Simulation summary

La2HfPd9 (space group P4/mmm) was studied in r2SCAN meta-GGA, where its Pd 4d PDOS per atom integrated over occupied states equals 9.3 and its band center ε_4d − E_F of occupied Pd states equals -3.00 eV.
Gd6 O12 Os1 (space group #148) was studied in r2SCAN meta-GGA, where its O 2p PDOS per atom integrated over occupied states equals 4.9 and its occupied O 2p band center relative to the valence band maximum equals -2.87 eV.
Within r2SCAN meta-GGA, Au2 Sc1 Sn1 (space group #225) is found to have a Sn 5p PDOS per atom integrated over occupied states of 3.1 and a band center ε_5p − E_F of occupied Sn states of -4.00 eV.
CH₃NdO₇S (space group #76) was studied in r2SCAN+rVV10, where its S 3p PDOS per atom integrated over occupied states equals 1.2, its occupied S 3p band center relative to the valence band maximum equals -6.08 eV, its O 2p PDOS per atom integrated over occupied states equals 4.8 and its occupied O 2p band center relative to the valence band maximum equals -2.96 eV.
Within r2SCAN+rVV10, Re2Sb4O13 (space group P-1) is found to have an O 2p PDOS per atom integrated over occupied states of 4.8 and an occupied O 2p band center relative to the valence band maximum of -3.19 eV.
alpha-GaPO4 (space group P3121) was studied in r2SCAN meta-GGA, where its O 2p PDOS per atom integrated over occupied states equals 5.0 and its occupied O 2p band center relative to the valence band maximum equals -2.43 eV.
Fe1 Ga1 Sc1 (space group #74) was studied in r2SCAN meta-GGA, where its Sc 3d PDOS per atom integrated over occupied states equals 1.9, its band center ε_3d − E_F of occupied Sc states equals -1.71 eV, its Fe 3d PDOS per atom integrated over occupied states equals 6.8, its band center ε_3d − E_F of occupied Fe states equals -2.39 eV, its Ga 4s PDOS per atom integrated over occupied states equals 1.1 and its band center ε_4s − E_F of occupied Ga states equals -7.13 eV.
Ac6BiO12 (space group R-3) was studied in r2SCAN meta-GGA, where its Bi 6s PDOS per atom integrated over occupied states equals 1.1, its band center ε_6s − E_F of occupied Bi states equals -8.02 eV, its Bi 6p PDOS per atom integrated over occupied states equals 1.1, its band center ε_6p − E_F of occupied Bi states equals -3.37 eV, its Ac 6d PDOS per atom integrated over occupied states equals 1.1 and its band center ε_6d − E_F of occupied Ac states equals -1.72 eV.
Within r2SCAN+U, Ca1 Ga2 Mo1 O6 (space group #15) is found to have an O 2p PDOS per atom integrated over occupied states of 5.0 and an occupied O 2p band center relative to the valence band maximum of -3.65 eV.
Li4Ho3YS8 (space group R-3m) was studied in r2SCAN meta-GGA, where its Ho 5d PDOS per atom integrated over occupied states equals 1.8, its Y 4d PDOS per atom integrated over occupied states equals 1.8, its S 3p PDOS per atom integrated over occupied states equals 4.9 and its occupied S 3p band center relative to the valence band maximum equals -1.80 eV.
Ir1 Ti5 Zn2 (space group #139) was studied in r2SCAN meta-GGA, where its Ti 3d PDOS per atom integrated over occupied states equals 3.0, its band center ε_3d − E_F of occupied Ti states equals -1.59 eV, its Ir 5d PDOS per atom integrated over occupied states equals 7.9, its band center ε_5d − E_F of occupied Ir states equals -3.59 eV, its Zn 3d PDOS per atom integrated over occupied states equals 9.9 and its band center ε_3d − E_F of occupied Zn states equals -7.23 eV.
Within r2SCAN meta-GGA, Be1 N3 Pa1 Sr1 (space group #11) is found to have a Pa 6d PDOS per atom integrated over occupied states of 2.0, an occupied Pa 6d band center relative to the valence band maximum of -2.70 eV, a Pa 5f PDOS per atom integrated over occupied states of 1.6, an occupied Pa 5f band center relative to the valence band maximum of -1.36 eV, a N 2p PDOS per atom integrated over occupied states of 4.1 and an occupied N 2p band center relative to the valence band maximum of -1.90 eV.
Within r2SCAN meta-GGA, Pt2 Rh1 Y5 (space group #55) is found to have an Y 4d PDOS per atom integrated over occupied states of 2.0, a band center ε_4d − E_F of occupied Y states of -2.31 eV, a Rh 4d PDOS per atom integrated over occupied states of 8.4, a band center ε_4d − E_F of occupied Rh states of -3.02 eV, a Pt 5d PDOS per atom integrated over occupied states of 9.0 and a band center ε_5d − E_F of occupied Pt states of -3.57 eV.
Within r2SCAN meta-GGA, Zr6Ir2N (space group P21/c) is found to have a Zr 4d PDOS per atom integrated over occupied states of 2.9, a band center ε_4d − E_F of occupied Zr states of -2.26 eV, an Ir 5d PDOS per atom integrated over occupied states of 7.9, a band center ε_5d − E_F of occupied Ir states of -3.46 eV, a N 2p PDOS per atom integrated over occupied states of 4.1 and a band center ε_2p − E_F of occupied N states of -4.96 eV.
Ge1 Ni15 Zn4 (space group #123) was studied in r2SCAN meta-GGA, where its Ni 3d PDOS per atom integrated over occupied states equals 8.9, its band center ε_3d − E_F of occupied Ni states equals -1.91 eV, its Zn 3d PDOS per atom integrated over occupied states equals 10, its band center ε_3d − E_F of occupied Zn states equals -7.26 eV, its Ge 4s PDOS per atom integrated over occupied states equals 1.5 and its band center ε_4s − E_F of occupied Ge states equals -9.79 eV.
Within r2SCAN meta-GGA, YFeGe2 (space group P21/m) is found to have a Ge 4p PDOS per atom integrated over occupied states of 2.9 and a band center ε_4p − E_F of occupied Ge states of -3.44 eV.